Simulation summary

Crystal & Space group & Case & Functional & Remark & Surface energy [J/m2] \\
\hline
orthorhombic WTiSi$_2$(100) surface & Pmn2$_1$, no. 31 & d$_{slab}$ = 4.0 Å & MACE-MPA-0 (machine-learned potential) & - & 1.63 \\
orthorhombic CaYZn$_4$(100) surface & Immm, no. 71 & d$_{slab}$ = 6.6 Å & PET-OMat-S (machine-learned potential) & - & 0.97 \\
TaWN2 & Cmc21 & (010) surface, 8.7 Å film & DFT-r2SCAN & - & 2.38 \\
Ti3Co & Imm2 & (100) surface, 8.6 Å film & DFT-r2SCAN & doubtful: it includes the strain energy of another functional's geometry & 2.21 \\
orthorhombic Ta$_3$Al(001) surface & Cmcm, no. 63 & d$_{slab}$ = 4.7 Å & DFT-HSE06 & doubtful: it includes the strain energy of another functional's geometry & 2.49 \\
tetragonal Cu$_8$Se(100) surface & I4/mmm, no. 139 & d$_{slab}$ = 7.8 Å & DFT-r2SCAN & - & 1.04 \\
Ti2PtAgAl2 & P-6m2 & (11-20) surface, 6.6 Å film & HSE03 & doubtful: it includes the strain energy of another functional's geometry & 1.77 \\
orthorhombic Zr$_3$NbN$_3$(001) surface & Cmcm, no. 63 & d$_{slab}$ = 6.9 Å & DFT-HSE06 & doubtful: it includes the strain energy of another functional's geometry & 1.69 \\